Relaxed structures from a DFT study of Cd on Al's site at the Sb core of the 30° Shockley partial in AlSb (F-43m)

They can include metastable forms and reference structures, such as a clean host or a free molecule. Learned potentials proposed many of the starting structures, and made any amorphous part.

The defect in the dipole's cell (Al287CdSb288, charge -1), relaxed in r2SCAN:
576
Lattice="23.3494 -21.4254 1.0394 22.1577 21.4254 -0.9375 0 0 17.4789" pbc="T T T"
Sb 13.61 10.254 -0.406
Al 16.153 11.133 -0.267
Al 31.293 11.14 -0.323
Sb 18.723 6.677 -0.22
Sb 26.307 6.668 -0.179
Al 21.251 7.557 -0.179
Al 28.822 7.553 -0.236
Sb 21.226 10.234 -0.191
Sb 28.789 10.224 -0.237
Al 23.751 11.119 -0.183
Sb 16.183 13.815 -0.235
Al 18.723 14.699 -0.155
Al 26.27 14.686 -0.171
Al 26.38 3.995 -0.12
Sb 23.752 13.795 -0.141
Sb 18.791 17.375 -0.06
Sb 26.295 17.36 -0.084
Al 23.998 0.432 0.035
Al 21.33 18.282 -0.031
Al 16.552 0.434 0.062
Sb 14.139 -0.544 0.193
Al 14.163 -3.183 0.334
Al 29.269 -3.114 0.25
Sb 34.465 -3.905 0.414
Al 11.685 -6.86 0.513
Al 34.444 -6.609 0.52
Sb 11.718 -4.237 0.531
Sb 9.136 -7.633 0.651
Al 6.641 -3.152 0.784
Al 37.026 -3.063 0.911
Sb 6.655 -0.461 0.975
Al 4.221 0.487 1.07
Sb 44.898 -0.462 1.172
Al 42.4 0.446 1.236
Sb 4.604 3.143 1.325
Sb 37.194 -0.404 1.369
Al 7.18 4.007 1.387
Sb 7.237 6.69 1.493
Al 37.578 4.08 1.619
Sb 37.62 6.742 1.659
Al 9.786 7.562 1.695
Sb 12.43 3.053 1.788
Sb 35.071 3.26 1.811
Al 32.585 7.619 1.808
Sb 32.568 10.277 1.837
Al 12.343 11.176 1.754
Al 14.953 3.988 1.927
Sb 14.903 6.673 1.853
Sb 30.093 6.679 1.94
Sb 17.426 10.241 1.931
Sb 10.418 -0.683 2.046
Al 30.157 4.003 2.004
Sb 22.523 6.669 2.013
Al 17.438 7.561 1.95
Al 25.043 7.554 2.007
Sb 25.011 10.227 1.998
Al 19.959 11.125 1.991
Al 27.529 11.112 1.956
Sb 19.976 13.803 2.033
Sb 27.52 13.782 1.994
Sb 32.742 -0.449 2.118
Sb 20.069 3.111 2.055
Sb 27.651 3.108 2.067
Al 22.59 3.996 2.075
Al 22.503 14.695 2.054
Sb 22.556 17.372 2.149
Al 25.079 18.28 2.127
Sb 25.304 -0.459 2.214
Al 12.823 0.42 2.248
Al 20.25 0.443 2.247
Al 27.813 0.436 2.178
Sb 17.754 -0.452 2.293
Sb 20.401 -18.3 2.398
Al 22.921 -17.392 2.36
Sb 22.994 -14.716 2.442
Al 22.991 -6.688 2.446
Sb 22.93 -4.016 2.371
Al 17.88 -3.125 2.407
Al 25.45 -3.129 2.377
Al 17.974 -13.807 2.507
Al 25.522 -13.825 2.45
Sb 17.979 -11.138 2.534
Sb 25.548 -11.147 2.48
Al 28.081 -10.26 2.526
Al 20.494 -10.249 2.484
Sb 20.472 -7.577 2.464
Sb 28.073 -7.581 2.497
Sb 15.392 -4.065 2.521
Sb 30.564 -4.006 2.477
Al 33.091 -3.073 2.53
Al 15.43 -6.727 2.564
Al 30.605 -6.683 2.577
Al 10.404 -3.29 2.646
Al 35.056 0.721 2.619
Sb 33.162 -11.167 2.687
Al 12.936 -10.291 2.683
Sb 12.924 -7.632 2.72
Sb 35.715 -7.551 2.738
Al 7.873 -6.758 2.85
Sb 7.885 -4.097 2.917
Al 38.265 -6.699 2.979
Al 8.151 0.446 3.025
Sb 38.324 -4.02 3.071
Al 40.887 -3.143 3.173
Sb 3.058 -0.463 3.261
Al 0.573 0.458 3.314
Sb 41.15 -0.474 3.402
Al 38.654 0.4 3.505
Sb 8.496 3.079 3.561
Sb 38.801 3.101 3.753
Al 11.083 3.901 3.91
Sb 11.071 6.611 3.902
Al 36.367 7.609 3.866
Al 33.868 4.18 4.007
Sb 33.828 6.818 4
Al 13.606 7.548 4.015
Sb 13.609 10.247 3.964
Al 31.309 11.139 4.043
Al 28.831 7.568 4.13
Sb 28.797 10.239 4.13
Al 16.148 11.133 4.104
Sb 16.172 13.819 4.139
Sb 16.248 3.104 4.159
Sb 31.425 3.109 4.176
Al 18.782 3.992 4.223
Al 26.383 3.998 4.246
Sb 18.718 6.67 4.151
Sb 26.317 6.672 4.188
Al 21.248 7.556 4.191
Sb 21.228 10.233 4.177
Al 23.753 11.123 4.186
Sb 23.766 13.801 4.226
Al 18.712 14.697 4.221
Al 26.288 14.696 4.196
Al 31.521 0.413 4.328
Sb 23.873 3.108 4.269
Sb 18.77 17.374 4.323
Sb 26.341 17.375 4.28
Al 21.306 18.279 4.347
Sb 21.552 -0.457 4.416
Sb 29.022 -0.457 4.408
Al 16.406 0.437 4.434
Al 24.049 0.438 4.395
Sb 24.161 -18.29 4.542
Al 19.146 -17.402 4.599
Al 26.7 -17.385 4.555
Sb 26.78 -14.709 4.642
Al 21.733 -13.825 4.635
Sb 24.26 -7.581 4.64
Sb 19.158 -4.024 4.585
Sb 26.732 -4.022 4.584
Al 21.665 -3.128 4.551
Al 29.255 -3.119 4.626
Sb 13.876 -0.479 4.56
Sb 19.215 -14.724 4.674
Al 29.321 -13.825 4.706
Sb 21.752 -11.148 4.665
Sb 29.359 -11.14 4.726
Al 16.726 -10.267 4.737
Al 24.276 -10.257 4.661
Sb 16.707 -7.603 4.73
Al 19.214 -6.695 4.655
Al 26.788 -6.696 4.667
Al 14.104 -3.147 4.678
Sb 14.216 -11.163 4.835
Al 31.898 -10.244 4.845
Sb 31.914 -7.549 4.788
Sb 34.483 -3.903 4.779
Al 11.632 -6.702 4.89
Al 34.45 -6.609 4.887
Sb 11.597 -4.011 4.912
Sb 9.132 -7.62 5.02
Al 6.71 -3.157 5.147
Al 35.116 0.719 5.234
Al 37.066 -3.097 5.26
Sb 6.962 -0.474 5.265
Al 4.438 0.454 5.39
Sb 44.811 -0.464 5.575
Al 42.316 0.448 5.646
Sb 37.43 -0.472 5.717
Sb 4.637 3.128 5.682
Al 7.199 4.001 5.743
Sb 7.248 6.686 5.849
Al 37.605 4.081 5.959
Sb 37.629 6.741 6.03
Sb 35.115 3.235 6.136
Al 9.797 7.547 6.051
Al 12.342 11.175 6.122
Sb 12.394 3.044 6.196
Sb 14.894 6.659 6.23
Al 32.58 7.63 6.211
Sb 32.567 10.287 6.221
Al 14.942 3.971 6.315
Al 30.147 4.01 6.342
Sb 30.088 6.685 6.31
Al 17.434 7.553 6.322
Sb 17.424 10.234 6.298
Al 27.53 11.111 6.327
Sb 20.08 3.112 6.425
Sb 27.644 3.11 6.437
Al 22.6 3.997 6.444
Sb 22.527 6.67 6.381
Al 25.047 7.555 6.372
Sb 25.012 10.228 6.366
Al 19.959 11.121 6.359
Sb 19.981 13.799 6.398
Sb 27.518 13.781 6.37
Al 22.509 14.695 6.418
Sb 32.96 -0.388 6.471
Sb 22.569 17.372 6.506
Al 25.093 18.286 6.481
Sb 17.768 -0.46 6.581
Sb 25.282 -0.462 6.607
Al 20.265 0.443 6.568
Al 27.777 0.438 6.58
Al 22.906 -17.39 6.736
Sb 22.932 -4.02 6.75
Sb 20.382 -18.298 6.774
Sb 22.986 -14.714 6.815
Al 25.513 -13.815 6.824
Sb 20.475 -7.58 6.843
Al 22.993 -6.692 6.821
Sb 15.386 -4.047 6.843
Sb 30.588 -3.981 6.841
Al 17.884 -3.131 6.756
Al 25.449 -3.131 6.752
Al 12.668 0.422 6.787
Al 17.982 -13.812 6.876
Sb 17.985 -11.145 6.912
Sb 25.547 -11.138 6.851
Al 20.498 -10.252 6.858
Al 28.081 -10.249 6.898
Sb 28.081 -7.569 6.866
Al 15.433 -6.718 6.909
Al 30.615 -6.663 6.943
Al 33.121 -3.037 6.887
Sb 33.166 -11.178 7.048
Al 12.938 -10.293 7.019
Sb 12.929 -7.635 7.019
Sb 35.71 -7.552 7.109
Al 7.872 -6.765 7.229
Al 10.38 -3.28 7.21
Sb 7.867 -4.105 7.324
Al 38.257 -6.696 7.36
Sb 38.304 -4.015 7.469
Sb 3.122 -0.454 7.546
Al 40.864 -3.135 7.556
Al 0.625 0.457 7.626
Al 8.004 0.483 7.572
Sb 10.374 -0.662 7.816
Sb 41.053 -0.458 7.828
Al 38.549 0.475 7.967
Sb 8.464 3.115 7.954
Sb 38.784 3.149 8.139
Al 36.363 7.617 8.233
Al 11.065 3.924 8.313
Sb 11.063 6.629 8.275
Sb 13.61 10.251 8.332
Al 33.867 4.059 8.35
Sb 33.853 6.73 8.358
Al 13.603 7.554 8.389
Al 31.296 11.143 8.416
Sb 16.275 3.111 8.531
Sb 31.39 3.137 8.535
Sb 18.728 6.682 8.521
Al 28.824 7.557 8.504
Sb 21.23 10.237 8.548
Sb 28.791 10.229 8.502
Al 16.153 11.13 8.472
Sb 16.183 13.813 8.503
Al 31.608 0.475 8.616
Sb 23.871 3.106 8.643
Al 18.798 4.007 8.591
Al 26.383 3.998 8.619
Sb 26.31 6.671 8.56
Al 21.257 7.562 8.56
Al 23.755 11.123 8.556
Sb 23.757 13.799 8.597
Al 18.722 14.697 8.584
Al 26.277 14.691 8.567
Sb 29.101 -0.447 8.745
Sb 18.791 17.374 8.679
Sb 26.304 17.366 8.653
Al 21.33 18.282 8.708
Sb 14.125 -0.492 8.839
Sb 21.504 -0.455 8.785
Al 24.009 0.434 8.772
Al 16.58 0.452 8.773
Sb 24.174 -18.29 8.901
Al 26.712 -17.389 8.91
Al 21.651 -3.126 8.918
Al 19.145 -17.396 8.981
Sb 26.784 -14.711 9
Al 21.732 -13.822 9.01
Sb 21.757 -11.146 9.039
Al 24.28 -10.254 9.035
Sb 24.268 -7.578 9.012
Al 19.2 -6.692 9.023
Al 26.795 -6.689 9.037
Sb 19.14 -4.019 8.954
Sb 26.744 -4.013 8.954
Al 14.152 -3.172 9.041
Al 29.27 -3.113 8.991
Sb 19.215 -14.719 9.052
Al 29.327 -13.833 9.067
Sb 29.359 -11.145 9.091
Al 16.713 -10.265 9.101
Sb 16.69 -7.597 9.091
Sb 14.193 -11.139 9.206
Al 31.896 -10.243 9.203
Sb 31.909 -7.549 9.153
Sb 34.464 -3.904 9.153
Al 11.691 -6.862 9.252
Al 34.443 -6.607 9.258
Sb 11.717 -4.232 9.267
Sb 9.14 -7.628 9.391
Al 6.651 -3.147 9.526
Al 37.025 -3.063 9.65
Sb 6.707 -0.454 9.694
Al 4.256 0.485 9.797
Sb 44.898 -0.463 9.914
Al 42.399 0.446 9.976
Sb 37.192 -0.403 10.109
Sb 4.61 3.145 10.061
Al 7.181 4.013 10.136
Sb 7.239 6.697 10.227
Al 37.578 4.081 10.359
Sb 37.62 6.742 10.4
Al 9.786 7.576 10.417
Sb 12.438 3.074 10.548
Al 32.586 7.622 10.548
Al 12.344 11.181 10.491
Sb 35.071 3.26 10.552
Sb 14.91 6.682 10.597
Sb 32.569 10.281 10.576
Sb 10.456 -0.661 10.742
Al 14.966 4 10.682
Al 30.157 4.005 10.744
Sb 30.094 6.681 10.68
Al 17.445 7.567 10.693
Al 25.046 7.558 10.746
Sb 17.429 10.247 10.67
Sb 25.014 10.231 10.737
Al 19.962 11.129 10.73
Al 27.533 11.117 10.696
Sb 27.525 13.788 10.734
Sb 20.076 3.114 10.8
Sb 27.651 3.11 10.808
Al 22.595 3.999 10.816
Sb 22.526 6.673 10.753
Sb 19.979 13.807 10.772
Al 22.507 14.698 10.792
Sb 32.741 -0.449 10.859
Al 27.812 0.438 10.919
Sb 22.561 17.374 10.886
Al 25.086 18.282 10.866
Sb 17.761 -0.451 11.006
Sb 25.303 -0.457 10.957
Al 12.859 0.44 10.964
Al 20.255 0.445 10.967
Sb 20.401 -18.3 11.139
Al 22.921 -17.392 11.101
Sb 22.93 -4.014 11.114
Al 17.88 -3.124 11.137
Al 25.45 -3.128 11.118
Sb 22.994 -14.716 11.183
Al 17.974 -13.807 11.249
Al 25.522 -13.824 11.192
Sb 25.548 -11.146 11.222
Al 20.495 -10.249 11.225
Sb 20.473 -7.576 11.207
Sb 28.073 -7.581 11.237
Al 22.991 -6.687 11.188
Sb 15.389 -4.056 11.231
Sb 30.565 -4.006 11.218
Sb 17.98 -11.138 11.277
Al 28.081 -10.259 11.267
Al 15.429 -6.72 11.284
Al 30.605 -6.683 11.316
Al 33.091 -3.073 11.27
Sb 33.161 -11.156 11.412
Al 12.936 -10.281 11.423
Al 10.412 -3.272 11.385
Al 35.055 0.722 11.36
Sb 12.922 -7.62 11.465
Sb 35.716 -7.547 11.474
Al 7.879 -6.75 11.591
Al 38.266 -6.697 11.717
Sb 7.894 -4.088 11.658
Sb 38.325 -4.018 11.809
Al 8.182 0.464 11.761
Al 40.888 -3.142 11.911
Sb 3.081 -0.461 11.988
Al 0.59 0.457 12.047
Sb 41.15 -0.473 12.142
Al 38.653 0.401 12.245
Sb 8.51 3.097 12.299
Sb 38.802 3.102 12.493
Sb 11.066 6.663 12.62
Al 36.366 7.614 12.605
Al 11.085 3.969 12.657
Al 33.867 4.182 12.747
Sb 33.828 6.82 12.739
Sb 13.613 10.262 12.701
Al 13.611 7.567 12.756
Al 16.153 11.143 12.844
Al 31.311 11.145 12.782
Sb 16.251 3.11 12.907
Sb 31.425 3.109 12.916
Sb 18.723 6.677 12.893
Sb 26.318 6.673 12.928
Al 21.251 7.56 12.93
Al 28.831 7.57 12.869
Sb 21.231 10.237 12.917
Sb 28.798 10.241 12.87
Al 23.756 11.126 12.925
Sb 16.175 13.827 12.877
Al 26.289 14.698 12.936
Sb 23.871 3.109 13.011
Al 18.779 3.999 12.965
Al 26.382 3.998 12.986
Sb 23.767 13.803 12.965
Al 18.716 14.702 12.959
Sb 26.344 17.377 13.019
Sb 29.02 -0.458 13.149
Al 16.418 0.436 13.145
Al 24.037 0.438 13.133
Al 31.52 0.414 13.068
Sb 18.773 17.378 13.061
Al 21.31 18.281 13.084
Sb 13.937 -0.483 13.212
Sb 21.534 -0.453 13.154
Sb 24.166 -18.29 13.28
Al 19.146 -17.401 13.34
Al 26.705 -17.387 13.295
Sb 19.148 -4.017 13.324
Sb 26.73 -4.022 13.326
Al 21.657 -3.124 13.288
Sb 19.215 -14.722 13.416
Sb 26.784 -14.71 13.38
Al 21.733 -13.823 13.376
Al 29.326 -13.825 13.447
Sb 21.752 -11.146 13.407
Al 24.276 -10.255 13.403
Sb 24.259 -7.58 13.381
Al 19.208 -6.688 13.392
Al 26.788 -6.696 13.408
Al 14.111 -3.124 13.389
Al 29.255 -3.12 13.368
Sb 29.361 -11.14 13.465
Al 16.722 -10.254 13.473
Sb 16.699 -7.588 13.463
Sb 31.916 -7.55 13.525
Sb 34.484 -3.902 13.518
Sb 14.214 -11.157 13.574
Al 31.901 -10.244 13.581
Al 11.629 -6.667 13.632
Al 34.452 -6.608 13.626
Sb 11.594 -3.97 13.668
Sb 9.136 -7.613 13.76
Al 6.715 -3.155 13.891
Al 37.067 -3.096 13.999
Sb 6.98 -0.473 14
Al 35.115 0.721 13.975
Al 4.454 0.452 14.125
Sb 44.819 -0.462 14.306
Al 42.322 0.449 14.382
Sb 4.642 3.127 14.42
Sb 37.429 -0.471 14.457
Al 7.203 3.997 14.488
Sb 7.253 6.684 14.588
Al 37.605 4.083 14.698
Sb 37.629 6.744 14.768
Al 9.8 7.557 14.792
Sb 12.374 3.156 14.885
Sb 35.115 3.237 14.875
Al 12.344 11.179 14.863
Al 14.911 4.003 15.04
Sb 14.909 6.688 14.967
Sb 30.087 6.685 15.049
Al 32.579 7.633 14.95
Sb 17.432 10.25 15.037
Sb 32.566 10.29 14.96
Al 30.145 4.01 15.081
Sb 22.523 6.668 15.121
Al 17.441 7.572 15.061
Al 25.043 7.551 15.112
Sb 25.007 10.223 15.106
Al 19.964 11.129 15.099
Al 27.525 11.104 15.067
Sb 19.984 13.806 15.137
Sb 27.508 13.77 15.11
Sb 32.96 -0.389 15.211
Sb 20.073 3.111 15.166
Sb 27.642 3.11 15.178
Al 22.593 3.994 15.185
Al 22.512 14.699 15.157
Sb 22.57 17.375 15.245
Al 25.095 18.287 15.221
Sb 17.746 -0.452 15.328
Sb 25.271 -0.462 15.347
Al 20.244 0.44 15.312
Al 27.769 0.437 15.32
Sb 20.385 -18.297 15.512
Al 22.909 -17.391 15.474
Sb 22.924 -4.016 15.489
Al 17.869 -3.121 15.495
Al 25.443 -3.131 15.491
Cd 12.647 0.451 15.513
Sb 22.989 -14.714 15.553
Al 17.98 -13.804 15.615
Al 25.517 -13.816 15.563
Sb 17.98 -11.135 15.65
Sb 25.549 -11.138 15.59
Al 28.084 -10.251 15.639
Al 20.495 -10.247 15.597
Sb 20.468 -7.575 15.582
Sb 28.083 -7.57 15.606
Al 15.426 -6.698 15.645
Al 22.987 -6.689 15.561
Sb 15.37 -4.031 15.578
Sb 30.589 -3.984 15.581
Al 33.122 -3.038 15.627
Al 30.617 -6.667 15.684
Sb 33.166 -11.17 15.789
Al 12.935 -10.283 15.756
Sb 12.924 -7.624 15.755
Sb 35.712 -7.548 15.849
Al 7.86 -6.777 15.969
Al 10.35 -3.26 15.981
Al 38.259 -6.693 16.1
Sb 7.852 -4.126 16.065
Sb 38.306 -4.012 16.208
Al 40.866 -3.133 16.295
Sb 3.124 -0.453 16.279
Al 7.973 0.459 16.345
Al 0.627 0.457 16.361
Sb 10.307 -0.678 16.637
Sb 41.056 -0.456 16.564
Al 38.552 0.476 16.705
Sb 8.46 3.099 16.694
Sb 38.785 3.149 16.877
Al 11.06 3.941 17.017
Sb 11.054 6.643 17.027
Al 36.363 7.619 16.971
Al 33.866 4.059 17.089
Sb 33.853 6.73 17.096
Al 13.599 7.557 17.124
Sb 16.251 3.098 17.254
Sb 31.39 3.137 17.273
Al 18.773 3.999 17.327
Al 31.606 0.474 17.354
Sb 23.866 3.104 17.382
Sb 21.489 -0.453 17.532
Sb 29.099 -0.448 17.482
Sb 24.175 -18.291 17.639
Al 26.714 -17.39 17.649
Al 19.146 -17.395 17.718
Sb 26.788 -14.712 17.739
Al 21.733 -13.822 17.747
Sb 24.266 -7.577 17.749
Sb 19.129 -4.014 17.693
Sb 26.742 -4.014 17.692
Al 21.641 -3.124 17.659
Sb 19.215 -14.717 17.788
Al 29.332 -13.836 17.807
Sb 21.756 -11.145 17.776
Sb 29.362 -11.149 17.832
Al 16.709 -10.254 17.841
Al 24.28 -10.253 17.773
Sb 16.68 -7.584 17.832
Al 19.194 -6.686 17.764
Al 26.794 -6.689 17.775
Sb 14.191 -11.137 17.941
Al 31.899 -10.249 17.95
Sb 31.911 -7.554 17.896
